Calculated properties

compound; space group; system; functional; remark; result
Hf2Pb3C3Sn2; R3m; -; PBEsol; -; average DOS within approximately ±0.2 eV of the Fermi level 0.482 states/eV per atom
La2FeTiS6; Fm-3m; -; RPBE; doubtful; average DOS within approximately ±0.2 eV of the Fermi level 0.193 states/eV per atom
Li2ScTaSe4; P2/m; -; PBE; -; average DOS within approximately ±0.2 eV of the Fermi level 0.416 states/eV per atom
NbMoS4; R3m; ε_[1-100] = +0.8%, uniaxial; LDA; -; "average DOS within approximately ±0.2 eV of the Fermi level 0.411 states/eV per atom; elastic strain energy 0.698 meV atom⁻¹; uniaxial stress σ (positive in tension) 1.564 GPa"